First-principles data

Au2In2Sb (P-3m1), -1.5% uniaxial strain parallel to [11-20] | r2SCAN meta-GGA (remark: without LO-TO splitting) | highest Γ-point phonon frequency: 138 cm-1